Computed values

Formula & Space group & System & Functional & Remark & Result \\
\hline
AlN & - & nearest-neighbor Ca$_{\mathrm{Al}}$–S$_{\mathrm{N}}$ pair, charge +1, spin 1/2, about Cs symmetry, nucleus: N with 4 Al at 1.86 to 1.91 Å, 2.78 Å from the atom with the most spin, mean of 2 alike & DD-PBE0 on HSE06 geometries & - & isotropic hyperfine parameter A$_{iso}$ of ¹⁴N 3.84 MHz; ¹⁴N dipolar HFCC A$_{dip}$ (A∥ = A$_{iso}$ + 2A_dip) 3.46 MHz; quadrupolar coupling constant C$_{Q}$ for nitrogen-14 0.07 MHz; net spin within the atom's Voronoi cell 0.059 electrons \\
GaN & - & nearest-neighbor Be$_{\mathrm{Ga}}$–V$_{\mathrm{N}}$ pair, charge +1, spin 1/2, about C3v symmetry, nucleus: N with 4 Ga at 1.90 to 1.98 Å, 1.9 Å from the atom with the most spin, mean of 6 alike & hybrid DFT (HSE06) & this charge is never the stable one & isotropic hyperfine parameter A$_{iso}$ of ¹⁴N 4.26 MHz; ¹⁴N dipolar HFCC A$_{dip}$ (A∥ = A$_{iso}$ + 2A_dip) 1.27 MHz; quadrupolar coupling constant C$_{Q}$ for nitrogen-14 0.61 MHz; η$_{Q}$ 0.49; net spin within the atom's Voronoi cell 0.024 electrons; PAW-sphere s spin population of the atom 0.002 electrons \\
h-BN & - & nearest-neighbor Mg$_{\mathrm{B}}$–V$_{\mathrm{N}}$ pair, at the measured lattice, charge -1, spin 1/2, about Cs symmetry, nucleus: N with 3 B at 1.44 to 1.45 Å, 3.48 Å from the atom with the most spin, mean of 2 alike & PBEsol on HSE06 geometries & - & isotropic hyperfine parameter A$_{iso}$ of ¹⁴N 2.38 MHz; ¹⁴N dipolar HFCC A$_{dip}$ (A∥ = A$_{iso}$ + 2A_dip) 0.55 MHz; quadrupolar coupling constant C$_{Q}$ for nitrogen-14 0.10 MHz; net spin within the atom's Voronoi cell 0.015 electrons \\
β-Si$_{3}$N$_{4}$ & P6$_{3}$/m & nearest-neighbor B$_{\mathrm{Si}}$–Ti$_{\mathrm{Si}}$ pair, charge 0, spin 1/2, about Cs symmetry, nucleus: N with 1 B at 1.57 Å and 2 Si at 1.73 Å, 2.55 Å from the atom with the most spin, mean of 2 alike & DD-PBE0 on HSE06 geometries & - & isotropic hyperfine parameter A$_{iso}$ of ¹⁴N 4.30 MHz; ¹⁴N dipolar HFCC A$_{dip}$ (A∥ = A$_{iso}$ + 2A_dip) 2.12 MHz; quadrupolar coupling constant C$_{Q}$ for nitrogen-14 -2.52 MHz; net spin within the atom's Voronoi cell 0.035 electrons \\